compound	symmetry	case	functional	remark	result
BaAgScS3	Pnma	N incorporated on the S sublattice, Wyckoff 4c, x = 0.41, y = 0.25, z = 0.07, in the chemical potential limit that most favors the defect	r2SCAN with HSE06 band edges	-	formation energy with Fermi level at valence band top (charge +1) 3.58 eV; formation energy with Fermi level at valence band top (charge 0) 3.56 eV; formation energy with Fermi level at valence band top (charge -1) 3.60 eV
Ge-I	-	O interstitial defect complexed with Ga at a substitutional site	hybrid DFT (HSE06)	-	binding energy (positive if they attract) (Ga_Ge(-1) + O_i(0) → Ga_Ge–O_i(-1)) -0.02 eV
Ca3SnS4	P4/mmm	(001) surface, top layer CaS, then CaS and CaS, from the bulk band edges	hybrid DFT (HSE06)	-	electron affinity 2.34 eV
zincblende AlAs	F-43m	Si incorporated on the Al sublattice complexed with O incorporated on the As sublattice	hybrid DFT (HSE06)	shallow levels aren't counted	highest stable charge 2 e; lowest stable charge 0 e
GdSi	Pnma	(100) surface, top layer Gd, then Si	DFT (r2SCAN)	-	outer atoms move out from slab middle (Gd) -0.16 Å
ScInTe3	Cmc2_1	In on the Te site, crystallographic site 4a located at 0, 0.06, 0.75	r2SCAN+rVV10 with HSE06 band edges	further charges may be stable	zero phonon line (hole capture at charge -1) 0.68 eV; relaxation energy (hole capture at charge -1) 0.25 eV; mean phonon energy (hole capture at charge -1) 16 meV; lower bound on the Huang Rhys factor (hole capture at charge -1) 15.4; classical barrier to nonradiative capture (hole capture at charge -1) 0.19 eV; emission peak if radiative (hole capture at charge -1) 0.43 eV
Bi2Se3	C2/m	(100) surface, top layer Se, then Bi and Se	r2SCAN+rVV10	-	tensile surface stress averaged over directions 0.3 N/m
YAG (Y3Al5O12)	-	Mg incorporated on the Al sublattice, crystallographic site 16a located at 0, 0, 0	r2SCAN with HSE06 band edges	-	zero phonon line (electron capture at charge 0) 5.09 eV; relaxation energy (electron capture at charge 0) 1.16 eV; mean phonon energy (electron capture at charge 0) 63 meV; lower bound on the Huang Rhys factor (electron capture at charge 0) 18.4; classical barrier to nonradiative capture (electron capture at charge 0) 3.33 eV; emission peak if radiative (electron capture at charge 0) 3.93 eV